[DFT-HSE06] orthorhombic VHfTaC3 (Imm2): density of states within about 0.2 eV of the Fermi level = 0.296 states/eV per atom
[DFT-r2SCAN] trigonal Hf2TiIr9 (P-3m1): longitudinal speed of sound in a polycrystal = 5.215 km/s, transverse speed of sound in a polycrystal = 2.936 km/s, elastic Debye temperature = 394.3 K